{"compound": "an N dangling bond (backed by two Si) near the interface of Si3N4 on the polar faces of GaN", "system": "2.7 Å into the amorphous Si3N4 from interface 1, the Ga face, (0001), of GaN against Si3N4, total charge +1, reaction: N-H + H on an anion → bare N + H2", "method": "r2SCAN", "remark": "one path at one site in one model; the H2 is bound to the site; the path dips below its start; not checked against measurements", "energy of the reaction's starting state measured from an isolated uncharged dangling bond, H₂ in vacuum and a hole at the GaN valence-band top [eV]": -2.24}